Simulation summary

Pb3MgSe2Te2 (R3m), +1% biaxial strain in the (10-10) plane by r2SCAN (remark: without LO-TO splitting) => highest Γ-point phonon frequency 211 cm-1
Si₂MoWO₁₀ (P-1) by SevenNet-0 (machine-learned potential) => B0 69 GPa
TiCoGe (P-62m), +1.2% biaxial strain in the (0001) plane by PBEsol => lowest optical phonon frequency at Γ (imaginary shown as negative) -36.69 cm-1
CuZnCl₃ (Cmc2₁) by r2SCAN+D3(BJ) (remark: without LO-TO splitting) => highest Γ-point phonon frequency 316 cm-1
LaCuAl3 (I4mm) by optB88-vdW => volume 19.8 Å^3/atom
InGa3P4 (P-43m), on the lattice of InGa3As4 by GW (G₀W₀@HSE06) => calculated direct band gap 1.520 eV
GaSbAs₂ (R-3m) by LDA+SOC => mean density of states in a window of roughly ±0.2 eV centred on EF 0.336 states/eV per atom, average vF 11.92 10⁵ m/s
lead orthosilicate (Pb₂SiO₄) (I4/mmm) by PBEsol => ΔEf -1.72 eV/atom; vs lab value: Pb2SiO4 (phase not stated): formation enthalpy = -326 kcal/mol